* the sublimation In2(dmae)2(Me)4(s) → In2(dmae)2(Me)4(g), molecular crystal, space group Pna21: PBE0-D4//rev-vdW-DF2 (remark: the same calculation in rev-vdW-DF2 missed its lab check on differences between like compounds) electronic sublimation energy (no vibrational corrections) 107.4 kJ/mol, ΔH_subl at T = 298 K 102.9 kJ/mol, D4 dispersion correction to the static sublimation energy 116.4 kJ/mol
* H₂O* → OH* + H* step on an Ir(111) slab with 2.5 Me-amd per nm² already adsorbed, 1.61 nm² cell, Me-amd: N,N'-dimethylacetamidinate: r²SCAN+rVV10//rev-vdW-DF2 (remark: not checked against measurements) reaction energy for separately adsorbed reactants and products 0.12 eV
* hexagonal La₂O₃ with a bare (0001) surface, surface O atom (bonded to 3 La, and to Si of the adsorbate; 0.5 Å above the adsorbate-free surface's top heavy atom) beside reacted SiH2I2 (split into H2ISi (on La and O) and I (on La)), coverage 0.83 per nm²: HSE06 ΔSCF on r²SCAN+rVV10 geometries (remark: its lab check passed, but had no case like this; other products may be lower; a little less sure, as it converged slowly) binding energy Eb of the oxygen 1s level with respect to the vacuum level of the surface without adsorbates (calibrated to one measured line) 535.60 eV
* W [Pm-3n], Li migration by the interstitial mechanism: DFT-r2SCAN (remark: not checked against measurements; activation energies built on it missed their lab check) migration energy for three-dimensional diffusion 0.26 eV
* substitutional Fe_Ti at the 180° domain boundary on (110) in tetragonal PbTiO₃, with a and b clamped to SrTiO3, charge -1, defect at (0.5, 0.5, 0.5) of the non-polar parent's cell, one defect per 91 Å² of wall: r²SCAN+rVV10 (remark: not checked against measurements) ΔE‡ for motion of the undefected domain wall, same area of wall 0.339 eV
* non-crystalline In–Ga–Zn oxide with [In]:[Ga]:[Zn] = 4:1:1, In atom (bonded to 6 O at 2.08 to 2.61 Å), defect-free, quenched sample 7: DFT-r2SCAN (remark: such values missed their lab check, which had only other elements; a learned potential made the glass) ¹¹⁵In quadrupolar coupling constant C_Q 264 MHz, EFG asymmetry parameter η 0.50
* amorphous HfO₂ with 6.7 OH per 100 Å², then with 6.7 OH per 100 Å² replaced by Br, recoil ejection of HfBr3 from the surface, kick along the outward normal to the group HfBr3 as a whole with ligands that it shared with its neighbours, which has 2 Hf-O and 1 Br-Hf bonds to the surface and whose Hf lies 2.07 Å below the highest atom, 1.19 nm² cell at 0 K: r²SCAN molecular dynamics (remark: not checked against measurements; it probably comes clear as an ion, and the cost of making it neutral is counted; a learned potential made the glass) estimated outward kinetic energy of the ejected HfBr₃O after a recoil of 10.58 eV 0.27 eV
* non-crystalline In–Ga–Zn oxide with [In]:[Ga]:[Zn] = 1:1:4, Zn atom (bonded to 4 O; 2.45 Å from the defect) at an O vacancy with one H 2.1 Å away (charge -1; as H on metal; the missing O was bonded to 1 Ga and 2 Zn; the metals nearest to the vacant site are Ga at 1.5 Å, Zn at 1.6 Å, Zn at 1.9 Å, Ga at 3.3 Å and Zn at 3.4 Å): DFT-r2SCAN (remark: not checked against measurements; a learned potential made the glass; it may ionize in a larger cell; metals trap two of the electrons, and in HSE06 such forms are almost never as stable as charge +1; without the cell's charged background, about 0.2 eV higher per unit of positive charge; with the core hole its sign may differ) initial-state Zn 1s core-level binding energy shift relative to the Zn average in the defect-free film -0.36 eV, change in the atom's initial-state Zn 1s binding energy on introducing the defect 0.05 eV
* Ti₂AlN [P6₃/mmc, No. 194], Au in an interstitial position: DFT-r2SCAN (remark: not checked against measurements) solution energy of Au relative to bulk Au 1.46 eV
* ordered ZnSe₀.₂₅S₀.₇₅ [P-43m, No. 215], O atom occupying a Se lattice site, an ordered alloy: DFT-HSE06 minimum O–Zn interatomic distance in charge state 0 2.06 Å, distance of the O atom from the lattice site, charge 0 0.01 Å
* otherwise bare Si(001)-2×1 with a single-atomic-layer Ge termination, reaction SiH2Cl* → SiH2* + Cl* (decomposition of an adsorbed fragment; the group's Cl moves to a surface Ge atom that is three or more bonds from its site, and its Si atom bonds to a surface Ge atom that is two bonds from its site) at the two atoms of one dimer (Ge-SiH2Cl and Ge-Cl), 2.36 nm² cell: rev-vdW-DF2//r²SCAN+rVV10 (remark: not checked against measurements; the reference surface relaxed to a lower form) reaction energy 0.45 eV, reaction energy to the product, at the best site found 0.11 eV
* amorphous-phase In₂O₃, O atom (bonded to 4 In; 3.98 Å from the defect) at interstitial H (charge +1; as a hydroxyl; nearest metals In at 2.5 Å, In at 2.6 Å, In at 2.6 Å, In at 3.0 Å and In at 3.4 Å): DFT-r2SCAN (remark: such values missed their lab check; a learned potential made the glass) oxygen-17 quadrupolar coupling C_Q 2.69 MHz, EFG asymmetry parameter η 0.78
* reaction Ti(CH3NCH2)(N(CH3)2)* → Ti(N(CH3)2)* + CH3NCH2* on Al-terminated Al3Ti(110) precovered with 8.6 C per nm², 1.4 nm² cell: harmonic transition-state theory on optB88-vdW//rev-vdW-DF2 (remark: the same calculation in rev-vdW-DF2 missed its lab check on clean surfaces' barriers; the surface itself rearranges; the layer rearranges into a higher form than its reference, and a lower one may exist; the layer has a lower arrangement that the search missed; the barrier may be too high, as the path starts above the reactants' lowest state; may include a further rebuilding of the surface) log10 of the forward rate coefficient in s⁻¹ at 200 °C -3.1, log10 of the forward rate coefficient in s⁻¹ at 300 °C -0.2, log10 of the forward rate coefficient in s⁻¹ at 400 °C 1.9
* an O vacancy with added N near the interface of amorphous Al2O3 on amorphous InGaZnO4, 0.4 Å into the amorphous Al2O3 from interface 2: HISS (remark: one site in one model; shallow levels aren't counted; includes a wider rearrangement of the stack; a more oxidized form may be more stable) stable defect charge at EF − EV = 0, with EV that of a-InGaZnO₄ 5 e
* Ta₂Si [I4/mcm, No. 140], suspended 0.98 nm diameter [001]-oriented nanowire, 24 atoms per repeat, as Ta16Si8, in a competing spin state with moments of up to 0.15 μB that sum to 0.79 μB: PBEsol on rescaled r²SCAN geometries (remark: partly reconstructed from the ideal cut; functionals differ widely on its moments) energy per 24-atom cell relative to the spin state with moments of up to 0.09 μB summing to 0.25 μB 0.017 eV
* P diffusion in Rh (bulk): RPBE (remark: the same calculation in r2SCAN missed its lab check) activation energy for diffusion (including any defect formation energy) 1.89 eV